Simulation summary

## monoclinic Lu3HfPd4 (#8), +0.8% uniaxial strain along [001]
PBEsol results
density of states within about 0.2 eV of the Fermi level: 0.572 states/eV per atom
energy relative to the unstrained cell: 0.419 meV/atom
uniaxial stress, positive in tension: 0.744 GPa

## trigonal BaSr2ZrSn2O9 (#156)
HSE06 results
remark: doubtful
hole mass (harmonic mean over directions): 1.137 m_e

## monoclinic Zr2CuPdAl2 (#12)
SevenNet-0 (machine-learned potential) results
lowest optical phonon at the zone centre (negative if imaginary): 69.46 cm⁻¹

## tetragonal Ru3PtCu2Al6 (#107)
PET-MAD-S 1.6 (machine-learned potential) results
shear modulus (Hill average): 99.98 GPa
Young's modulus (Hill average): 249.8 GPa
highest zone-centre vibration of the computed cell: 402.0 cm⁻¹
Poisson's ratio (Hill average): 0.249
longitudinal speed of sound in a polycrystal: 6.036 km/s
transverse speed of sound in a polycrystal: 3.489 km/s